Calculated properties

compound	symmetry	case	functional	n(589 nm, HSE06)	optical birefringence at a wavelength of 589 nm based on the HSE06 electronic structure
tetragonal Ca₂SnS₄	P4̄	wavelength: 589	HSE	2.19	0.128